{"formula": "wurtzite OZn", "case": "substitutional K impurity at the Zn site, charge -1", "xc": "r2SCAN", "minimum principal value of the onsite force-constant tensor Φii of the potassium atom [eV/Å²]": 7.2, "on-site force constant of K along the intermediate principal axis [eV/Å²]": 7.3, "maximum principal value of the onsite force-constant tensor Φii of the potassium atom [eV/Å²]": 7.3}